Computed values

hexagonal In<sub>2</sub>(HPO<sub>3</sub>)<sub>3</sub> (P6<sub>3</sub>/m, no. 176), evaluated at temperature T = 300 K / DFT-r2SCAN / phononic part of the thermal conductivity 2.3 W/m-K / isotopically pure lattice thermal conductivity 2.3 W/m-K / κ<sub>ph</sub> with boundary scattering for 100 nm grains 1.7 W/m-K / phonon thermal diffusivity 1.3 mm²/s / anharmonic linewidth/frequency (heat-capacity-weighted, %) 3.4
Mn3FePd12 (P4/mmm) / r²SCAN+SOC / magnetocrystalline anisotropy constant -0.018 MJ/m³ / E<sub>MCA</sub> -0.0067 meV per magnetic atom
tetragonal Ni-Rh-Ir compound NiRh<sub>3</sub>Ir<sub>12</sub> (P4/mmm, no. 123) / r²SCAN+SOC / magnetocrystalline anisotropy constant -0.0024 MJ/m³ / E<sub>MCA</sub> -0.0033 meV per magnetic atom
Y2CoFeO6 (C2/m) / DFT-HSE06 / calculated band gap 2.76 eV
monoclinic Y<sub>3</sub>ONS<sub>2</sub> (C2/m, no. 12), S<sub>O</sub>, Δμ at the growth limit of lowest defect ΔH<sub>f</sub> / r²SCAN with HSE06 band edges / formation energy at the VBM for charge state +1 0.91 eV / formation energy at the VBM for charge state 0 1.54 eV
monoclinic strontium aluminum niobium oxide Sr<sub>4</sub>AlNbO<sub>8</sub> (P2<sub>1</sub>/c, no. 14), Nb<sub>Al</sub>, Δμ at the growth limit of lowest defect ΔH<sub>f</sub> / r²SCAN with HSE06 band edges (remark: further charges may be stable) / formation energy at the VBM for charge state +2 -6.67 eV
orthorhombic potassium cerium cobalt selenide KCeCoSe<sub>3</sub> (Cmcm, no. 63) / r²SCAN+rVV10 / ⟨q<sub>Bader</sub>⟩(K) 0.82 e / ⟨q<sub>Bader</sub>⟩(Ce) 1.80 e / ⟨q<sub>Bader</sub>⟩(Co) 0.65 e / ⟨q<sub>Bader</sub>⟩(Se) -1.09 e
tetragonal Mg-Au-In compound Mg<sub>3</sub>Au<sub>4</sub>In (P4/mmm, no. 123) / DFT-r2SCAN / electric field gradient V<sub>zz</sub> at Au 1.34 ×10²¹ V/m² / η<sub>Q</sub>(Au) 0.27 / absolute value of the nuclear quadrupole coupling constant of gold 17.7 MHz / highest pure quadrupole resonance frequency of gold 8.97 MHz